Computed values

r2SCAN + Landauer transport run on Σ61 (954)[-111] symmetric tilt grain boundary in fcc Al (remark: this method missed its lab check) finished: specific resistance = 0.345 fΩ m², mean electron reflection probability = 32.8 %, Landauer conductance per area = 0.9498 ×10¹⁵ S/m²
LAK + Landauer transport run on Σ89 (994)[1-10] symmetric tilt grain boundary in bcc W (remark: the same calculation in r2SCAN missed its lab check) finished: specific resistance = 1.60 fΩ m², mean electron reflection probability = 53.5 %, Landauer conductance per area = 0.3356 ×10¹⁵ S/m²
PBEsol+SOC + Landauer transport run on W-terminated WC-type WC(0001) / fcc Ir(111) junction, stack given from the bottom upwards, 12:13 matched surface cells, coherency strain up to 1.5%, azimuthal misorientation 16° between successive crystals' close-packed rows (remark: the same calculation in r2SCAN missed its lab check on sharp joins of pure metals; an idealized interface) finished: specific resistance = 5.28 fΩ m², mean electron reflection probability (incident from the lower WC) = 46.2 %, mean electron reflection probability (incident from the upper Ir) = 92.5 %, Landauer conductance per area = 0.1313 ×10¹⁵ S/m²
r2SCAN + Landauer transport run on asymmetric 35.4° grain boundary (1 -4 1)/(-11 -4 5) (Σ27) in fcc Au (remark: this method missed its lab check; a form of nearly equal energy has another resistance) finished: specific resistance = 0.223 fΩ m², mean electron reflection probability (incident from the (1 -4 1) grain) = 16.7 %, mean electron reflection probability (incident from the (-11 -4 5) grain) = 16.1 %, Landauer conductance per area = 0.7350 ×10¹⁵ S/m²
r2SCAN + Landauer transport run on bcc W(110)–fcc Cu(111) heterointerface (interfacial O, Γ = 3 atoms/nm²), stack given from the bottom upwards, 14:18 matched surface cells, coherency strain up to 1.3%, azimuthal misorientation 6° between successive crystals' close-packed rows (remark: this method missed its lab check on sharp joins of pure metals; an idealized interface) finished: specific resistance = 1.73 fΩ m², mean electron reflection probability (incident from the lower W) = 55.7 %, mean electron reflection probability (incident from the upper Cu) = 68.0 %, Landauer conductance per area = 0.3569 ×10¹⁵ S/m²
PBEsol + Landauer transport run on Σ25 (430)[001] symmetric tilt grain boundary in fluorite CoSi2 (remark: the same calculation in r2SCAN missed its lab check on pure metals' clean boundaries; a lower structure may exist; may depend on the cell's size; its magnetic state is unsure) finished: specific resistance = 1.40 fΩ m², mean electron reflection probability = 53.0 %, Landauer conductance per area = 0.3785 ×10¹⁵ S/m²
LAK + Landauer transport run on Σ33 (118)[1-10] symmetric tilt grain boundary in bcc Mo (remark: the same calculation in r2SCAN missed its lab check) finished: specific resistance = 0.744 fΩ m², mean electron reflection probability = 47.0 %, Landauer conductance per area = 0.6320 ×10¹⁵ S/m²
PBEsol+SOC + Landauer transport run on junction of (110)-oriented bcc Nb with (111)-oriented fcc Ir, stack given from the bottom upwards, 5:6 matched surface cells, coherency strain up to 0.6%, azimuthal misorientation 19° between successive crystals' close-packed rows (remark: the same calculation in r2SCAN missed its lab check; an idealized interface) finished: specific resistance = 0.770 fΩ m², mean electron reflection probability (incident from the lower Nb) = 59.3 %, mean electron reflection probability (incident from the upper Ir) = 57.8 %, Landauer conductance per area = 0.7609 ×10¹⁵ S/m²